First-principles data

| Compound | Space group | Case | Theory | Mean distance to the nearest neighbour [Å] | Distance between the film's outermost nuclei [Å] | Shortest distance between two atoms [Å] |
|---|---|---|---|---|---|---|
| zincblende GaN | F-43m | (110) surface plane, 6.4 Å film | DFT-PBE | 1.905 | 4.888 | 1.864 |